Simulation summary

Compound & Symmetry & Case & measured & Theory & Magnetic moment per atom [μ_B/atom] \\
\hline
Fe-Co compound FeCo$_4$ & C2/m, No. 12 & (100) slab, 10.7 Å thick & - & PBEsol & 1.83 \\
B2 CoFe & - & - & saturation moment per atom = 2.35 μB (CuZn type, 0 K, ordered state) & PBEsol & 2.24 \\
Co-Al compound CoAl & - & (100) surface slab, approximately 8 Å thick, indexed in the ordered unit cell, with Ga on the outermost Al sites & - & WC & 0.36 \\
Ti$_3$CrCN$_3$ & Cm, No. 8 & (010) slab, 4.5 Å thick & - & PBEsol & 0.05 \\
Rh-Co compound RhCo & R$\bar{3}$m, No. 166 & (11$\bar{2}$0) slab, 5.2 Å thick & - & PBEsol & 1.41 \\
Fe-Ni compound Fe$_4$Ni & Fmmm, No. 69 & - & Fe0.8Ni0.2 (alloy): saturation moment per atom = 2.22 μB & PBEsol & 1.90 \\
Y-Mn-Al compound YMnAl & P4/nmm, No. 129 & - & - & LDA & 0.75 \\
L12 Co$_3$Pt & - & (111) slab, 4.2 Å thick & - & r²SCAN & 1.62 \\
Ni-Cu compound NiCu & Pm$\bar{3}$m, No. 221 & - & - & PBEsol & 0.09 \\
orthorhombic MnP & Pnma, No. 62 & - & saturation moment per atom = 0.6 μB & PBE & 0.70 \\
NiFe & - & (101) film, about 10 Å thick, with Mn for the outermost Fe & - & LDA & 1.65 \\
Co & Fm-3m & (110) surface, 6.2 Å film & - & PBE & 1.73 \\